Calculated properties

formula, symmetry, case, theory, remark, result
hydroxylated α-cristobalite SiO2(101) with 4.9 single silanols per nm², -, "reaction O-Zr(C5H5)(NMe2)2* + NH3 → O-Zr(C5H5)(NH2)(NMe2)* + HNMe2 (co-reactant's ligand exchange; following O-H* + ZrCp(NMe2)3 → O-Zr(C5H5)(NMe2)2* + HNMe2; the grafted Zr is bonded to one O of the surface), 1.63 nm² slab cell", RPBE//r2SCAN+rVV10, not checked against measurements; other bonds change too, "reaction energy ΔE, separated reactants → separated products -0.13 eV; reaction energy from separated reactants to adsorbed products, before desorption 0.45 eV; desorption energy of the gaseous product -0.58 eV"
third transition state in the aqueous cleavage of the Si-Si bond of Si(SiH3)(OH)2-SiH3 (a cluster model of silicon) by NH3, -, "3 further explicit waters, etchant at 1 mol/L, associative path; at this point: H transfer", ωB97M-V/SMD//B3LYP-D4, -, central Si atomic charge (IAO) 1.47 e; leaving-silicon IAO charge -0.08 e
the gas-phase reaction YCp2(NHMe) → YCp2 + NHMe, -, -, a collision-limit estimate on CCSD(T)//PBE0-D3(BJ), not checked against measurements; the program warned about an electronic state, "upper-bound log10 k(p→∞) at 200 °C, with k in s⁻¹ -23.7; upper-bound log10 k(p→∞) at 300 °C, with k in s⁻¹ -16.1; upper-bound log10 k(p→∞) at 400 °C, with k in s⁻¹ -10.8"
alpha-Al2O3, -, "Cu-for-Al substitution, neutral defect with 2 unpaired electrons", HSE06, -, separation between the copper atom and each of its 3 nearest oxygen atoms 1.92 Å; force constant k of the Cu–O stretch (3 nearest O atoms) 7.5 eV/Å²; interatomic distance r between Cu and its 4th–6th closest O atoms 2.00 Å; bond-stretching force constant k between Cu and its 4th through 6th closest O atoms 4.1 eV/Å²
diamond cubic Si, Fd-3m, "B on Si's site next to interstitial Mn, charge +1, spin 5/2, about C3v symmetry, nucleus: Si with 4 Si at 2.35 to 2.36 Å, 4.64 Å from the atom with the most spin, mean of 3 alike", PBEsol on HSE06 geometries, the isotropic part lacks core polarization, isotropic ²⁹Si hyperfine parameter A_iso -2.38 MHz; silicon-29 dipolar hyperfine coupling constant (A∥ − A_iso)/2 -0.34 MHz
wurtzite AlN, P63mc, "interstitial N, charge +3, atom: Al with 3 N at 1.81 Å, 2.4 Å from the defect", HSE06 ΔSCF on r2SCAN geometries, "such values missed their lab check, which had only other elements", Al 2p BE shift vs. pristine crystal 2.27 eV
the hcp Ru(0001) / 3 atomic planes of Ta-terminated rock-salt TaN(111) / CsCl-type RuAl(110) junction, -, "listed from the bottom up, matched at 21:16:11 surface cells, strained by up to 2.7%, each crystal's close-packed rows turned from the last one's by 11° then 11°", r²SCAN, this method missed its lab check; an idealized interface; it has moments that may be an artifact, work of adhesion of the interface between the lower Ru and the TaN layer 5.74 J m⁻²; W_ad between TaN and the overlying RuAl 5.10 J m⁻²
a-In-Ga-O (cation ratio In:Ga = 2:1), -, "O atom (bonded to 2 In and 1 Ga at 1.85 to 2.22 Å), defect-free, melt-quenched sample 2", r²SCAN, such values missed their lab check; a learned potential made the glass, ¹⁷O NMR quadrupolar coupling parameter C_Q 5.79 MHz; EFG asymmetry parameter η 0.15
a-Ga-Zn-O (cation ratio Ga:Zn = 5:1), -, "Ga atom (bonded to 5 O; 2.15 Å from the defect) at an O vacancy (charge 0; the missing O was bonded to 3 Ga; nearest metals Ga at 1.4 Å, Ga at 1.5 Å, Ga at 2.1 Å, Ga at 3.2 Å and Ga at 3.3 Å)", LAK on r2SCAN geometries, such values missed their lab check; a learned potential made the glass, ⁷¹Ga NMR quadrupolar coupling parameter C_Q 20.0 MHz
initially bare MgO(100) with 2.8 O per nm² removed and 2 Cl put in place of each, -, "reaction O(surface) + 2 HCl(g) → 2 Cl(surface) + H2O(g), lateral cell area of 1.41 nm²", rev-vdW-DF2//r2SCAN+rVV10, "not checked against measurements; a rebuilt layer, which a real surface needn't reach", mean ΔE_rxn from zero up to this coverage -0.99 eV; mean energy change of the reaction on going from 0.7 nm⁻² to this coverage -1.10 eV
the gas-phase reaction SiMe2F2 → SiMeF2 + Me, -, -, PBE0-D3(BJ), -, bond dissociation enthalpy at 298 K 396.1 kJ mol⁻¹; entropy change of the reaction at 298 K and 1 bar 169 J/(mol K)
vacancy on the O sublattice at the 180° ferroelectric domain wall on (100) in polar orthorhombic (Pca2₁) ZrO2, -, "with the tetragonal pattern reversed and the polar layers in register, charge +2, defect at (0.25, 0.25, 0.25) of the non-polar parent's cell, 4-fold O site, one defect per 51 Å² of wall, wall moving with oxygen crossing the cation plane", PBEsol on r2SCAN+rVV10 geometries, not checked against measurements, "ΔE‡ for motion of the undefected domain wall, same area of wall 0.086 eV"
clean Si0.5Ge0.5(001)-2×1, -, "band of the symmetric Ge-H stretch of GeH3 bonded to Si (one mode per cell) at the reacting site after the step GeH4(g) → GeH3* + H* (at the two atoms of one dimer (bare Si and bare Si)), lateral cell size 2.5 nm²", GGA-PBEsol, the product may have lower forms, average interatomic distance in the bonds that stretch 1.537 Å
Rh, "Fm-3m, cubic", "N interstitial, ground-state site, N–Rh coordination number 6, nitrogen uptake from NH3 with H2 evolution", PBEsol on rescaled r2SCAN geometries, the same calculation in r2SCAN missed its lab check on heats of solution, E_sol (no ZPE) 2.77 eV; energy of dissolution (r2SCAN ZPVE included) 2.35 eV
low-density a-InGaZnO4 (ρ = 5.53 g/cm³), -, "In atom (bonded to 5 O at 2.03 to 2.25 Å), defect-free, melt-quenched sample 6", LAK on r2SCAN geometries, "such values missed their lab check, which had only other elements; a learned potential made the glass", ¹¹⁵In NQCC (C_Q) -225 MHz
pre-reaction complex for MoOCl4 + Si(O)(OSiH3)2 → MoO(OSiCl(OSiH3)2)Cl3 in the gas phase, -, "singlet; second reactant: a molecular model of a silanone, which is an Si=O; surface modeled: silica", ωB97M-V//ωB97X-D3(BJ), not checked against measurements, ΔH(298 K) relative to separated reactants -72.0 kJ mol⁻¹